crystal  symmetry  theory  permittivity at 633 nm (ε1)  permittivity at 633 nm (ε2)
Au2IrSc4  R-3m, no. 166  r2SCAN  -4.1  12
In5S7  C2/m  r2SCAN  9.7  2.3
IrLaPF  P4/nmm, no. 129  r2SCAN  11  13
SrIn6Sn5  Immm  r2SCAN  -30  33
ThB4  P4/mbm  r2SCAN  -0.76  14
Ni5Fe  Cmmm, no. 65  r2SCAN  -11  29
AgTeSe2  I4/mmm  r2SCAN  -20  4.6
ZnAu2Mg  P4/mmm, no. 123  r2SCAN  -22  19
Sn2Al3IrLa3  P-62m, no. 189  r2SCAN  9.7  21
Y2PtZn16  R3m  r2SCAN  -4.3  19
Ba2AuZn4Ga3  P-4m2  r2SCAN  -8.1  21
Sn3AlZr12  P4/mmm, no. 123  r2SCAN  -2.0  17